Computed values

Task: estimate the transition-state theory on optB88-vdW//r²SCAN+rVV10 (no better than guessing on published processes) result for the initial uptake of bis(cyclopentadienyl)dihydridomolybdenum with no inhibitor on clean Mo(110) vs. β-Si3N4(0001) bearing 6.0 OH/nm² and 6.0 NH/nm² (at 10 Pa precursor) (remark: r2SCAN+rVV10 missed its lab check on sticking probabilities; first steps on ideal surfaces, not a film's selectivity; the slab has a lower form; this approach missed its lab check on selectivity; uptake on Mo(110) may be too high).
Answer: log10 of the uptake rate on Mo(110) over that on hydroxylated Si3N4 (150 °C) 11.3, log10 of the uptake rate on Mo(110) over that on hydroxylated Si3N4 (250 °C) 9.9 and log10 of the uptake rate on Mo(110) over that on hydroxylated Si3N4 (350 °C) 8.9